Computed values

At the r2SCAN + transition-state theory level, H_i defect in amorphous In-Zn oxide, cation ratio In:Zn = 2:1 (realization no. 7 of the 168-atom cell) (remark: a learned potential made the glass; the activation energy is too high, to judge by measurements) shows a log10 of the diffusion prefactor in cm²/s (charge +1, 100 to 400 °C) of -1.8.